reaction CH3OH* → CH3* + OH* on Rh(111) precovered with 1.3 hfac per nm², 1.57 nm² cell, hfac: hexafluoroacetylacetonate by harmonic transition-state theory on RPBE//rev-vdW-DF2 (remark: the barrier may be too high, as the path starts above the reactants' lowest state) → log10 of the forward rate constant in s⁻¹ (200 °C) -8.7, log10 of the forward rate constant in s⁻¹ (300 °C) -4.8, log10 of the forward rate constant in s⁻¹ (400 °C) -2.0, log10 of the backward rate constant in s⁻¹ (300 °C, per site at unit coverages) -2.9, log10 of the reaction probability per collision from the gas (300 °C, if the layer doesn't block it) -19.3